Computed values

perovskite CaTiO$_3$:In,F (1 In_Ti + 1 F_O per 8 f.u.) (stress-free P1 cell, most stable ordering found, pseudocubic frame with a ≤ b ≤ c, single-domain state at 0 K, strain held fixed) was studied in r2SCAN+rVV10 with PBEsol's Born charges and ε∞ (remark: this method missed its lab check; functionals disagree on how polar it is; the cell is polar, so this may be a frozen ferroelectric's response; r2SCAN+rVV10 overestimates undoped CaTiO3's permittivity), where its min. principal dielectric constant (static) equals 81.6, its intermediate principal static dielectric constant equals 113 and its highest principal value of the static permittivity tensor equals 152.
Within LDA, Sn-alloyed RP Sr$_5$Ti$_4$O$_{13}$ (2 Ti → Sn per 2 f.u.) (lowest arrangement found, stress-free, space group Cc, the ideal Ruddlesden-Popper cell's axes a ≤ b, single domain at 0 K and fixed strain) (remark: the same calculation in r2SCAN+rVV10 missed its lab check; functionals disagree over twofold along one direction; functionals disagree on whether it's polar; the cell is polar, so this may be a frozen ferroelectric's response) is found to have a min. principal dielectric constant (static) of 26.1, an intermediate principal static dielectric constant of 148 and a highest principal value of the static permittivity tensor of 150.
perovskite LaLuO3 ((110) film at -2% biaxial strain, space group Pnma, pseudocubic axes a ≤ b, single domain at 0 K and fixed strain) was studied in PBEsol (remark: not checked against measurements), where its min. principal dielectric constant (static) equals 26.1, its intermediate principal static dielectric constant equals 29.3 and its highest principal value of the static permittivity tensor equals 32.2.
rutile TiO$_2$ with 1 Ti replaced by Sr and 1 oxygen vacancy in a supercell of 12 formula units (lowest-energy ordering found, stress-free lattice, symmetry P1, ideal rutile axes chosen so that a ≤ b, single domain, mechanically clamped response at 0 K) was studied in r2SCAN+rVV10 with PBEsol's Born charges and ε∞ (remark: this method missed its lab check; the rutile cell is probably only metastable; the rutile cell is partly reconstructed; the rutile cell can't hold a distortion that may lower it; the cell is polar, so this may be a frozen ferroelectric's response; undoped rutile TiO2 comes out much too soft), where its min. principal dielectric constant (static) equals 55.5, its intermediate principal static dielectric constant equals 60.6 and its highest principal value of the static permittivity tensor equals 68.7.
Ba-alloyed SrTiO$_3$ perovskite with 4 Ba on the Sr sublattice per 8 formula units (one quasi-random cell, (111) film clamped to the lattice of SrRuO3, space group Cc, pseudocubic axes a ≤ b ≤ c, single domain at 0 K and fixed strain) was studied in r2SCAN+rVV10 with PBEsol's Born charges and ε∞ (remark: this method missed its lab check; functionals disagree over twofold along one direction; for one orientation of the dopants; the cell is polar, so this may be a frozen ferroelectric's response; omits the quantum motion that keeps real SrTiO3 non-polar), where its min. principal dielectric constant (static) equals 87.7, its intermediate principal static dielectric constant equals 144 and its highest principal value of the static permittivity tensor equals 146.
Within PBEsol, Ruddlesden-Popper Sr4Ti3O10 with 2 Ba for Sr in 2 formula units (lowest arrangement found, stress-free, space group Cm, the ideal Ruddlesden-Popper cell's axes a ≤ b, single domain at 0 K and fixed strain) (remark: the same calculation in r2SCAN+rVV10 missed its lab check; a very soft mode makes the permittivity uncertain along one axis; functionals disagree over twofold along one direction; functionals disagree on whether it's polar; the cell is polar, so this may be a frozen ferroelectric's response) is found to have a min. principal dielectric constant (static) of 43.3, an intermediate principal static dielectric constant of 437 and a highest principal value of the static permittivity tensor of 620.
Na-substituted SrZrO$_3$ perovskite (2 Na replacing Sr, 1 O vacancy, 8-f.u. cell) (lowest-energy configuration found, zero stress, space group Pm, pseudocubic axes a ≤ b ≤ c, single-domain response at 0 K and constant strain) was studied in LDA (remark: the same calculation in r2SCAN+rVV10 missed its lab check; the cell is polar, so this may be a frozen ferroelectric's response), where its min. principal dielectric constant (static) equals 26.5, its intermediate principal static dielectric constant equals 32.8 and its highest principal value of the static permittivity tensor equals 34.6.
Ruddlesden-Popper Sr5Ti4O13 with 2 Pb for Sr in 2 formula units (lowest arrangement found, stress-free, space group P-1, the ideal Ruddlesden-Popper cell's axes a ≤ b, single domain at 0 K and fixed strain) was studied in r2SCAN+rVV10 with PBEsol's Born charges and ε∞ (remark: this method missed its lab check; functionals disagree over twofold along one direction), where its min. principal dielectric constant (static) equals 106, its intermediate principal static dielectric constant equals 153 and its highest principal value of the static permittivity tensor equals 377.
Within LDA, rock-salt BaO with 2 Mg for Ba in 16 formula units (one quasi-random cell, stress-free, space group Cm, pseudocubic axes a ≤ b ≤ c, single domain at 0 K and fixed strain) (remark: the same calculation in r2SCAN+rVV10 missed its lab check; the cell is polar, so this may be a frozen ferroelectric's response) is found to have a min. principal dielectric constant (static) of 29.6, an intermediate principal static dielectric constant of 30.2 and a highest principal value of the static permittivity tensor of 32.3.
Within PBEsol, Er-substituted SrHfO$_3$ perovskite (2 Er replacing Hf, 1 O vacancy, 8-f.u. cell) (lowest-energy configuration found, zero stress, space group Pm, pseudocubic axes a ≤ b ≤ c, single-domain response at 0 K and constant strain) (remark: the same calculation in r2SCAN+rVV10 missed its lab check) is found to have a min. principal dielectric constant (static) of 24.4, an intermediate principal static dielectric constant of 27.2 and a highest principal value of the static permittivity tensor of 33.3.
Within r2SCAN+rVV10 with PBEsol's Born charges and ε∞, anatase-structured TiO$_2$–ZrO$_2$ ordered as a (001) superlattice (2/1 layers, no applied stress, C2/c, ideal anatase a, b, c with a ≤ b, uniform domain at 0 K, clamped) (remark: this method missed its lab check) is found to have a min. principal dielectric constant (static) of 19.5, an intermediate principal static dielectric constant of 41.7 and a highest principal value of the static permittivity tensor of 47.4.
Within PBEsol, rutile-structured TiO$_2$ with Ti-site co-substitution of 1 In and 1 Sb per 16-f.u. supercell (most stable arrangement identified, unstressed, Cm (No. 8), ideal rutile frame with a ≤ b, mechanically clamped monodomain at 0 K) (remark: the same calculation in r2SCAN+rVV10 missed its lab check; the rutile cell can't hold a distortion that may lower it; a very soft mode makes the permittivity uncertain along one axis; functionals disagree over twofold along one direction; functionals disagree on whether it's polar; the cell is polar, so this may be a frozen ferroelectric's response; undoped rutile TiO2 comes out much too soft) is found to have a min. principal dielectric constant (static) of 134, an intermediate principal static dielectric constant of 372 and a highest principal value of the static permittivity tensor of 1710.